Simulation summary

O vacancy with 2 N in place of 2 O beside it near the interface of amorphous Al2O3 on monolayer MoS2, 1.5 Å into the a-Al₂O₃ from interface 1 / r²SCAN+rVV10 (remark: one site in one model; includes a wider rearrangement of the stack; a lower structure may be missing; not checked against measurements) / passivation reaction energy (negative if exothermic) exchanging atoms with N2 molecules and O2 molecules (Fermi level at mid-gap of monolayer MoS2): 9.17 eV